Calculated properties

According to HSE06, Al substituting for Ta (Al_Ta) in L12 TaCo3 (Pm-3m) (1 out of 8) has a DOS within ~0.4 eV of E_F of 0.279 states/eV per atom.